transition-state theory on rev-vdW-DF2//r2SCAN+rVV10 run on hydroxylated m-ZrO2(-111) with 4.5 bridging OH/nm², bis(dimethylamino)dimethylsilane adsorbed, 1.33 nm² cell, gas at 10 Pa (remark: not checked against measurements; includes a rearrangement of the surface) finished: log10 of the equilibrium fractional coverage by the intact molecule, ignoring reactions (250 °C) = -5.8